SnF₄ (001) surface, reaction Sn(tfac)2* + F* + Htfac(g) → Sn(tfac)3* + HF(g) (tfac = trifluoroacetylacetonate) at a top Sn atom (originally bonded to 6 F), A = 1.65 nm² per surface cell by HSE06-D3(BJ)//r2SCAN+rVV10 (remark: not checked against measurements; a state may be metastable; crowded by its periodic images) => reaction energy of the ligand's uptake 0.61 eV
short-circuited CoAl(110)/Hf₀.₅Zr₀.₅O₂(001)/CoAl(110) capacitor with a ferroelectric Pca2_1 film, 8 cation planes thick, ordered alloy, CsCl-type CoAl strained to fit the film, abrupt single-domain model, polarization counted from cubic fluorite, polarized from bottom to top, with one O vacancy in the outermost layer at the top interface, one per 79 Å², neutral cell by r2SCAN+rVV10 (remark: not checked against measurements; the electrode is strained by up to 6.9%; the defect may be spread over several sites) => shortest vacancy–Zr distance after geometry optimization 2.41 Å, shortest vacancy–O distance after geometry optimization 1.69 Å, shortest vacancy–Hf distance after geometry optimization 1.78 Å, shortest vacancy–Al distance after geometry optimization 2.53 Å